(101) surface of α-cristobalite SiO2 with 4.9 Q³ silanols/nm², band of the symmetric C-H stretch of CH2 bonded to C and Ru (2 modes per cell) at the reacting site after the step O-H* + Ru(EtCp)(dmpd) → O-Ru(dmpd)* + EtCpH (dmpd = 2,4-dimethylpentadienyl), slab model with a cell area of 1.6 nm² by r²SCAN+rVV10 (remark: the product may have lower forms) => mean length of the bonds involved in the stretch 1.090 Å, longitudinal Cartesian force constant between the bonded atoms 30.9 eV/Å²